Calculated properties

Calculations on neutral V_As (site 2 of 4) in In5Ga2As7 in #119 (28-atom cell, from the pure elements) with r²SCAN+D4 (remark: doubtful: it includes the strain energy of another functional's geometry) yield an energy of formation of 2.9 eV.

Calculations on a neutral Zr-on-Hf antisite in Sc4Hf3ZrN8 in R-3m (32-atom cell, from the pure elements) with HSE06 hybrid DFT (remark: doubtful: it includes the strain energy of another functional's geometry) yield an energy of formation of 0.0 eV.

With r2SCAN meta-GGA, we obtain for a neutral Ti-on-Pd antisite in TiPdPb in F-43m (24-atom cell, from the pure elements) an energy of formation of 2.6 eV.

Calculations on neutral V_Ga (site 2 of 2) in In2Ga3N5 in #44 (30-atom cell, from the pure elements) with HSE06 hybrid DFT yield an energy of formation of 7.8 eV.

With r²SCAN+SOC, we obtain for neutral H_i in Zr6VSb2 in #157 (27-atom cell, from the pure elements) (remark: doubtful: it includes the strain energy of another functional's geometry) an energy of formation of -0.7 eV.

With SOGGA, we obtain for neutral Zn_Al (6-fold site) in Y3Zn2Al7 in #166 (48-atom cell, from the pure elements) (remark: doubtful: it includes the strain energy of another functional's geometry) an energy of formation of 0.0 eV.

Calculations on neutral V_Au (site 2 of 3) in Sr2Au4AgSn3 in #115 (30-atom cell, from the pure elements) with OFR2 (remark: doubtful: it includes the strain energy of another functional's geometry) yield an energy of formation of 0.8 eV.

With PET-OMat-S (machine-learned potential), we obtain for neutral V_As (site 1 of 5) in In4Ga3P2As5 in #160 (42-atom cell, from the pure elements) an energy of formation of 1.9 eV.

Calculations on neutral V_In (site 1 of 6) in In3Se2S in #156 (36-atom cell, from the pure elements) with r²SCAN+D3(BJ)-ATM yield an energy of formation of 3.2 eV.

Calculations on neutral V_Cu (6-fold site) in LaCu5 in #216 (24-atom cell, La-rich) with SevenNet-l3i5 (machine-learned potential) yield an energy of formation of 0.5 eV.

Calculations on a neutral Mo-on-Ta antisite in TaNb2W4Mo in Pmmm (32-atom cell, from the pure elements) with r2SCAN meta-GGA yield an energy of formation of 0.0 eV.

With DFT (PBEsol), we obtain for neutral Au_Y in Y2Pt3AuAl4 in #115 (30-atom cell, from the pure elements) an energy of formation of 3.2 eV.